Simulation summary

Task: estimate the G0W0@ωB97X-D3(BJ)//ωB97X-D3(BJ) result for gaseous SiF2(NH2)2 (name: diaminodifluorosilane).
Answer: ionisation energy of occupied level 7, counted from the highest, degenerate levels grouped 17.0 eV, ionisation energy of occupied level 8, counted from the highest, degenerate levels grouped 17.8 eV, ionisation energy of occupied level 9, counted from the highest, degenerate levels grouped 17.8 eV and ionisation energy of occupied level 10, counted from the highest, degenerate levels grouped 19.4 eV

Q: What does G0W0@ωB97X-D3(BJ)//ωB97X-D3(BJ) give for gaseous HfI(NMe2) (name: (dimethylamido)iodohafnium) (remark: not checked against measurements)?
A: The ionisation energy of occupied level 7, counted from the highest, degenerate levels grouped is 14.4 eV, the ionisation energy of occupied level 8, counted from the highest, degenerate levels grouped is 15.6 eV, the ionisation energy of occupied level 9, counted from the highest, degenerate levels grouped is 16.2 eV, the ionisation energy of occupied level 10, counted from the highest, degenerate levels grouped is 20.4 eV, the ionisation energy of occupied level 11, counted from the highest, degenerate levels grouped is 20.4 eV and the ionisation energy of occupied level 12, counted from the highest, degenerate levels grouped is 23.4 eV.

Task: estimate the G0W0@ωB97X-D3(BJ)//ωB97X-D3(BJ) result for gaseous WH2Cl4 (name: tetrachlorodihydridotungsten) (remark: not checked against measurements).
Answer: ionisation energy of occupied level 7, counted from the highest, degenerate levels grouped 13.9 eV, ionisation energy of occupied level 8, counted from the highest, degenerate levels grouped 14.2 eV, ionisation energy of occupied level 9, counted from the highest, degenerate levels grouped 14.2 eV, ionisation energy of occupied level 10, counted from the highest, degenerate levels grouped 15.1 eV, ionisation energy of occupied level 11, counted from the highest, degenerate levels grouped 15.5 eV and ionisation energy of occupied level 12, counted from the highest, degenerate levels grouped 25.1 eV

Q: What does G0W0@ωB97X-D3(BJ)//ωB97X-D3(BJ) give for gaseous Pd(allyl)(OH) (name: (allyl)(hydroxo)palladium) (remark: not checked against measurements)?
A: The ionisation energy of occupied level 7, counted from the highest, degenerate levels grouped is 11.7 eV, the ionisation energy of occupied level 8, counted from the highest, degenerate levels grouped is 12.5 eV, the ionisation energy of occupied level 9, counted from the highest, degenerate levels grouped is 14.3 eV, the ionisation energy of occupied level 10, counted from the highest, degenerate levels grouped is 14.4 eV, the ionisation energy of occupied level 11, counted from the highest, degenerate levels grouped is 15.0 eV and the ionisation energy of occupied level 12, counted from the highest, degenerate levels grouped is 15.8 eV.

Task: estimate the G0W0@ωB97X-D3(BJ)//ωB97X-D3(BJ) result for gaseous Ru(allyl)(CO)3 (name: (allyl)tricarbonylruthenium) (remark: not checked against measurements).
Answer: ionisation energy of occupied level 7, counted from the highest, degenerate levels grouped 11.7 eV, ionisation energy of occupied level 8, counted from the highest, degenerate levels grouped 13.6 eV, ionisation energy of occupied level 9, counted from the highest, degenerate levels grouped 15.0 eV, ionisation energy of occupied level 10, counted from the highest, degenerate levels grouped 15.4 eV, ionisation energy of occupied level 11, counted from the highest, degenerate levels grouped 15.7 eV and ionisation energy of occupied level 12, counted from the highest, degenerate levels grouped 15.9 eV

Q: What does G0W0@ωB97X-D3(BJ)//ωB97X-D3(BJ) give for gaseous CoH(chd) (name: (1,3-cyclohexadiene)hydridocobalt) (remark: not checked against measurements)?
A: The ionisation energy of occupied level 7, counted from the highest, degenerate levels grouped is 9.7 eV, the ionisation energy of occupied level 8, counted from the highest, degenerate levels grouped is 10.3 eV, the ionisation energy of occupied level 9, counted from the highest, degenerate levels grouped is 10.5 eV, the ionisation energy of occupied level 10, counted from the highest, degenerate levels grouped is 11.0 eV, the ionisation energy of occupied level 11, counted from the highest, degenerate levels grouped is 11.9 eV and the ionisation energy of occupied level 12, counted from the highest, degenerate levels grouped is 12.0 eV.

Q: What does G0W0@ωB97X-D3(BJ)//ωB97X-D3(BJ) give for gaseous MoBr (name: molybdenum monobromide) (remark: not checked against measurements)?
A: The ionisation energy of occupied level 7, counted from the highest, degenerate levels grouped is 11.2 eV and the ionisation energy of occupied level 8, counted from the highest, degenerate levels grouped is 22.5 eV.

Q: What does G0W0@ωB97X-D3(BJ)//ωB97X-D3(BJ) give for gaseous SiH(OMe)3 (name: trimethoxysilane)?
A: The ionisation energy of occupied level 7, counted from the highest, degenerate levels grouped is 15.7 eV, the ionisation energy of occupied level 8, counted from the highest, degenerate levels grouped is 15.9 eV, the ionisation energy of occupied level 9, counted from the highest, degenerate levels grouped is 16.3 eV, the ionisation energy of occupied level 10, counted from the highest, degenerate levels grouped is 16.7 eV and the ionisation energy of occupied level 11, counted from the highest, degenerate levels grouped is 18.3 eV.

Q: What does G0W0@ωB97X-D3(BJ)//ωB97X-D3(BJ) give for gaseous V(OH)4 (name: tetrahydroxovanadium) (remark: not checked against measurements)?
A: The ionisation energy of occupied level 7, counted from the highest, degenerate levels grouped is 13.4 eV, the ionisation energy of occupied level 8, counted from the highest, degenerate levels grouped is 16.4 eV, the ionisation energy of occupied level 9, counted from the highest, degenerate levels grouped is 16.9 eV and the ionisation energy of occupied level 10, counted from the highest, degenerate levels grouped is 30.5 eV.

Task: estimate the G0W0@ωB97X-D3(BJ)//ωB97X-D3(BJ) result for gaseous ZrCp(OH)2 (name: (cyclopentadienyl)dihydroxozirconium) (remark: not checked against measurements).
Answer: ionisation energy of occupied level 7, counted from the highest, degenerate levels grouped 11.8 eV, ionisation energy of occupied level 8, counted from the highest, degenerate levels grouped 13.2 eV, ionisation energy of occupied level 9, counted from the highest, degenerate levels grouped 13.5 eV, ionisation energy of occupied level 10, counted from the highest, degenerate levels grouped 13.8 eV, ionisation energy of occupied level 11, counted from the highest, degenerate levels grouped 16.1 eV and ionisation energy of occupied level 12, counted from the highest, degenerate levels grouped 17.6 eV

Q: What does G0W0@ωB97X-D3(BJ)//ωB97X-D3(BJ) give for gaseous ZrF (name: zirconium monofluoride) (remark: not checked against measurements; a ground state's spin is unsure)?
A: The ionisation energy of occupied level 7, counted from the highest, degenerate levels grouped is 37.9 eV, the ionisation energy of occupied level 8, counted from the highest, degenerate levels grouped is 39.1 eV and the ionisation energy of occupied level 9, counted from the highest, degenerate levels grouped is 40.0 eV.

Q: What does G0W0@ωB97X-D3(BJ)//ωB97X-D3(BJ) give for gaseous C6F12O (name: perfluoro(2-methyl-3-pentanone))?
A: The ionisation energy of occupied level 7, counted from the highest, degenerate levels grouped is 16.7 eV, the ionisation energy of occupied level 8, counted from the highest, degenerate levels grouped is 17.0 eV, the ionisation energy of occupied level 9, counted from the highest, degenerate levels grouped is 17.7 eV, the ionisation energy of occupied level 10, counted from the highest, degenerate levels grouped is 18.0 eV, the ionisation energy of occupied level 11, counted from the highest, degenerate levels grouped is 18.4 eV and the ionisation energy of occupied level 12, counted from the highest, degenerate levels grouped is 19.7 eV.

Q: What does G0W0@ωB97X-D3(BJ)//ωB97X-D3(BJ) give for gaseous SiF4(thf) (name: tetrafluoro(tetrahydrofuran)silicon)?
A: The ionisation energy of occupied level 7, counted from the highest, degenerate levels grouped is 15.0 eV, the ionisation energy of occupied level 8, counted from the highest, degenerate levels grouped is 15.4 eV, the ionisation energy of occupied level 9, counted from the highest, degenerate levels grouped is 15.6 eV, the ionisation energy of occupied level 10, counted from the highest, degenerate levels grouped is 16.4 eV, the ionisation energy of occupied level 11, counted from the highest, degenerate levels grouped is 16.5 eV and the ionisation energy of occupied level 12, counted from the highest, degenerate levels grouped is 16.6 eV.

Q: What does G0W0@ωB97X-D3(BJ)//ωB97X-D3(BJ) give for gaseous MnCp(NH2) (name: amido(cyclopentadienyl)manganese) (remark: not checked against measurements)?
A: The ionisation energy of occupied level 7, counted from the highest, degenerate levels grouped is 11.6 eV, the ionisation energy of occupied level 8, counted from the highest, degenerate levels grouped is 11.7 eV, the ionisation energy of occupied level 9, counted from the highest, degenerate levels grouped is 11.9 eV, the ionisation energy of occupied level 10, counted from the highest, degenerate levels grouped is 12.1 eV, the ionisation energy of occupied level 11, counted from the highest, degenerate levels grouped is 12.7 eV and the ionisation energy of occupied level 12, counted from the highest, degenerate levels grouped is 13.1 eV.

Task: estimate the G0W0@ωB97X-D3(BJ)//ωB97X-D3(BJ) result for gaseous MoO2(Me-amd) (name: (N,N'-dimethylacetamidinato)dioxomolybdenum) (remark: not checked against measurements).
Answer: ionisation energy of occupied level 7, counted from the highest, degenerate levels grouped 11.7 eV, ionisation energy of occupied level 8, counted from the highest, degenerate levels grouped 12.0 eV, ionisation energy of occupied level 9, counted from the highest, degenerate levels grouped 12.3 eV, ionisation energy of occupied level 10, counted from the highest, degenerate levels grouped 13.0 eV, ionisation energy of occupied level 11, counted from the highest, degenerate levels grouped 13.1 eV and ionisation energy of occupied level 12, counted from the highest, degenerate levels grouped 13.3 eV

Q: What does G0W0@ωB97X-D3(BJ)//ωB97X-D3(BJ) give for gaseous TiCl2I (name: dichloroiodotitanium) (remark: not checked against measurements)?
A: The ionisation energy of occupied level 7, counted from the highest, degenerate levels grouped is 12.7 eV, the ionisation energy of occupied level 8, counted from the highest, degenerate levels grouped is 13.2 eV, the ionisation energy of occupied level 9, counted from the highest, degenerate levels grouped is 13.7 eV, the ionisation energy of occupied level 10, counted from the highest, degenerate levels grouped is 13.7 eV, the ionisation energy of occupied level 11, counted from the highest, degenerate levels grouped is 21.0 eV and the ionisation energy of occupied level 12, counted from the highest, degenerate levels grouped is 24.8 eV.